Simulation summary

Compound & Case & Theory & Remark & A$_{iso}$(⁷⁵As) [MHz] & ⁷⁵As anisotropic hyperfine constant b (A∥ = a + 2b) [MHz] \\
\hline
GaAs & $\mathrm{H_{i}}$–$\mathrm{Mg_{Ga}}$ center, charge -1, spin 1/2, about Cs symmetry, nucleus: As with 3 Ga at 2.41 to 2.42 Å, 1 H at 2.55 Å and 1 Mg at 2.55 Å, 2.55 Å from the atom with the most spin & r²SCAN on HSE06 geometries & this charge is never the stable one; not fully relaxed; the isotropic part lacks core polarization; in a test radical the isotropic part was over 25% off the all-electron value & 152 & -4.41 \\